Computed values

Compound	Symmetry	System	Functional	Result
Sr-Au-Bi compound SrAuBi	F-43m, No. 216	neutral bismuth on the gold site (BiAu), 24-atom cell	PBEsol	density of electronic states g(E) within roughly 0.4 eV on either side of the Fermi level 0.328 states/eV per atom
Sc5NO5	C2/m, No. 12	-	vdW-DF	density of electronic states g(E) within roughly 0.4 eV on either side of the Fermi level 0.254 states/eV per atom
calcium palladium tin germanide Ca2Pd4SnGe3	P-4m2, No. 115	-	PBEsol	density of electronic states g(E) within roughly 0.4 eV on either side of the Fermi level 0.490 states/eV per atom
Mg4Zr5	I4/mmm	neutral Zr-on-Mg antisite, 27-atom cell	r2SCAN	density of electronic states g(E) within roughly 0.4 eV on either side of the Fermi level 0.968 states/eV per atom
Pt-Pd-Ag compound PtPd9Ag2	P4/mmm, No. 123	substitutional zinc impurity at the silver site (ZnAg), 1 in 4	r2SCAN	density of electronic states g(E) within roughly 0.4 eV on either side of the Fermi level 1.211 states/eV per atom
La-Ir-Pd compound La2IrPd	Fm-3m, No. 225	substitutional manganese impurity at the iridium site (MnIr), 1 in 8	r2SCAN+rVV10	density of electronic states g(E) within roughly 0.4 eV on either side of the Fermi level 0.614 states/eV per atom; spin polarization P close to the Fermi level -3.03 %; cell spin magnetic moment 3.721 μ_B; max. atomic spin moment ms 4.383 μ_B
4Hb-TaSe2	-	substitutional vanadium impurity at the tantalum site (site 2 of 2), 6.25% V	rVV10	density of electronic states g(E) within roughly 0.4 eV on either side of the Fermi level 0.544 states/eV per atom; spin polarization P close to the Fermi level -0.83 %; max. atomic spin moment ms 1.422 μ_B
Ti-Sn compound Ti8Sn	I4/mmm, No. 139	neutral tin on the titanium site (SnTi) (next to 2 Sn and 10 Ti), 27-atom cell	r2SCAN	density of electronic states g(E) within roughly 0.4 eV on either side of the Fermi level 1.141 states/eV per atom
Ti2Ni	Fd-3m	Lu substituting for Ti (14-fold site), 1 in 16	PBEsol	density of electronic states g(E) within roughly 0.4 eV on either side of the Fermi level 1.458 states/eV per atom
Hf2NbS3Te3	P3m1	Bi substituting for Nb, 1 in 4	rVV10	density of electronic states g(E) within roughly 0.4 eV on either side of the Fermi level 0.382 states/eV per atom
Zr-Au-In compound ZrAuIn2	P4/mmm, No. 123	-	r2SCAN	density of electronic states g(E) within roughly 0.4 eV on either side of the Fermi level 0.400 states/eV per atom
La2AsSb	R-3m	P substituting for Sb, 1 in 7	r2SCAN	density of electronic states g(E) within roughly 0.4 eV on either side of the Fermi level 0.121 states/eV per atom